First-principles data

Formula; Symmetry; Case; Functional; Average outward displacement of the defect's nearest neighbors [angstrom]; Largest displacement of a host atom [angstrom]
cubic perovskite CsMnCl₃; -; neutral cesium vacancy defect (Vac_Cs), supercell of 40 atoms; PBEsol; 0.036; 0.052
CdSnGeO₅; C2/c; neutral oxygen vacancy defect (Vac_O) (site 1 of 3), supercell of 32 atoms; r2SCAN; -0.137; 0.163